Calculated properties

ωB97X-D3(BJ) gives gaseous BeI (name: beryllium monoiodide) a Be Hirshfeld charge of 0.16 e, an I Hirshfeld charge of -0.16 e, a Hirshfeld spin population on the Be atom of 0.92 and a Hirshfeld spin population on the I atom of 0.09. ωB97X-D3(BJ) predicts that gaseous BeI2⁻ (doublet, anion of: beryllium diiodide) has a Be Hirshfeld charge of -0.14 e, a Hirshfeld charge on each I atom of -0.43 e, a Hirshfeld spin population on the Be atom of 0.78 and a Hirshfeld ρ_s per I atom of 0.11. ωB97X-D3(BJ) gives gaseous BeH2 (name: beryllium dihydride) a Be Hirshfeld charge of 0.34 e and a Hirshfeld charge on each H atom of -0.17 e.